Computed values

At the PBEsol ΔSCF on r2SCAN+rVV10 geometries level, a surface Zn atom (bonded to 4 O; 1.3 Å below the adsorbate-free surface's top heavy atom) beside adsorbed atomic O on hydroxylated wurtzite ZnO(0001), with 5.6 bridging OH per nm² (coverage 0.92 per nm²) (remark: the slab has an unscreened polarization field; the slab's own field lowers the top's lines by roughly 0.2 eV against the substrate's; a bond of the surface opens) shows a ΔEB(Zn 2p3/2) relative to the substrate line of 0.62 eV.
At the r2SCAN ΔSCF on r2SCAN+rVV10 geometries level, a Zn atom (in HOZn; bonded to O, and to 2 O of the surface) of the adsorbed product of the step O-ZnEt* + H2O → O-Zn(OH)* + C2H6 (earlier: ZnEt2 binds at O-H and loses Et as C2H6) on hydroxylated monoclinic HfO2(-111), with 2.3 terminal OH and 2.3 bridging OH per nm² (coverage 0.76 per nm²) (remark: not checked against measurements; the product may have lower forms) shows a ΔEB(Zn 2p3/2) relative to Zn bonded to 2 C in gas-phase DEZ of -0.91 eV, an initial-state part of the Zn 2p3/2 shift (relative to Zn bonded to 2 C in gaseous ZnEt2) of -0.27 eV and a final-state (screening) part of the Zn 2p3/2 shift (relative to Zn bonded to 2 C in gaseous ZnEt2) of -0.64 eV.
At the HSE06 ΔSCF on r2SCAN+rVV10 geometries level, a surface Zn atom (bonded to 3 O, and to N of the adsorbate; 1.0 Å below the adsorbate-free surface's top heavy atom) beside intact adsorbed (3-dimethylaminopropyl)dimethylindium on amorphous InGaZnO4 with 6.9 OH groups/nm² (adsorption density 0.86 nm⁻²) (remark: its lab check passed, but had no case like this; one small patch, and a learned potential made the glass; the surface is metastable, as it has a lower form; partly dissociated, with a bond stretched by over 18%; a bond of the surface opens) shows a ΔEB(Zn 2p3/2) relative to the substrate line of 0.20 eV.